Simulation summary

Formula  System  Functional  Remark  Result
unsupported (011) nanosheet comprising 8 cationic layers of orthorhombic Pca21-Hf₀.₅Zr₀.₅O₂  polar along c, Hf and Zr ordered in alternate layers, positive face with 1 adsorbed H₂O minus 1 H⁺, negative face with 1 adsorbed H₂O plus 1 H⁺, all per 37 Å²  r2SCAN+rVV10  the same calculation in HSE06 missed its lab check; sensitive to the arrangement of H; the k-mesh can miss a band edge  ionisation energy from the bulk band edge (polarisation's positive face) 7.40 eV; ionization energy from the bulk VBM at the negative polar surface 7.13 eV
free-standing ZrO₂ slab (parent phase: monoclinic P21/c, orientation: (111), cation layers: 5)  surface oxygen replaced by fluorine (2 F per O), 2 O exchanged per side per 49 Å²  r2SCAN+rVV10  not checked against measurements; the k-mesh can miss a band edge  E_vac − E_VBM averaged over both surfaces 8.48 eV; mean of the top- and bottom-surface EAs 4.17 eV; theoretical Eg (counting any surface states) 4.31 eV
unsupported (011) nanosheet comprising 4 cationic layers of orthorhombic Pca21-HfO₂  polar axis along c, clean surfaces  one-shot HSE06 on r2SCAN+rVV10 orbitals and geometries  not checked against measurements; it may have no barrier to the lower form; only metastable; the k-mesh can miss a band edge  ionization energy at the positive polar face 6.51 eV; ionization energy (IE) at the face with negative polarization charge 7.19 eV; EA (positive polar face) 1.51 eV; depth of the conduction band minimum below the vacuum level of the negative polar face 2.19 eV; theoretical Eg (counting any surface states) 5.01 eV